Calculated properties

According to HSE06, the (11-20) surface plane of La2AsSb [P63/mmc] (film thickness 6.6 Å) has a theoretical Eg of 0.4 eV. According to HISS, the (11-20) surface plane of Co2PdNi intermetallic [P-6m2] (film thickness 6.4 Å) has a theoretical Eg of 0.0 eV.